Simulation summary

Task: estimate the PET-OMat-S+D3(BJ) (machine-learned potential) result for SnHfSSe3 (P3m1).
Answer: softest optical mode frequency at q = 0 (negative if unstable) 26.56 cm-1

Q: What does PBEsol give for Ta2CrMn2V (C2/m)?
A: The softest optical mode frequency at q = 0 (negative if unstable) is 143.4 cm-1.

Q: What does HSE06 give for K2CaZnF6 (Fm-3m)?
A: The softest optical mode frequency at q = 0 (negative if unstable) is -66.25 cm-1.

Task: estimate the PBEsol result for RbAcSeTe (R3m).
Answer: softest optical mode frequency at q = 0 (negative if unstable) 59.82 cm-1, mean electronic dielectric constant ε_∞ 5.510, isotropically averaged refractive index n(λ → ∞) 2.347 and n_e − n_o -0.318

Q: What does SevenNet-0 (machine-learned potential) give for Z phase (NbCrN)?
A: The softest optical mode frequency at q = 0 (negative if unstable) is 76.10 cm-1.

Q: What does PBEsol give for NbIrCo2 (P4/mmm)?
A: The softest optical mode frequency at q = 0 (negative if unstable) is 150.5 cm-1, the ab-plane electron-phonon resistivity at 300 K is 12.99 μΩ-cm, the phonon contribution to the c-axis resistivity at 300 K is 10.36 μΩ-cm, the total EPC strength λ is 0.244 and the electronic mean free path at T = 300 K is 9.834 nm.

Task: estimate the r²SCAN result for NbSe (niobium monoselenide) (P63/mmc) (on the lattice of NbS).
Answer: softest optical mode frequency at q = 0 (negative if unstable) 179.0 cm-1

Q: What does PET-MAD-S 1.6 (machine-learned potential) give for CuInAl3GaO8 (R3m) (-1.5% biaxial strain in the (0001) plane, other dimensions held)?
A: The softest optical mode frequency at q = 0 (negative if unstable) is 73.61 cm-1.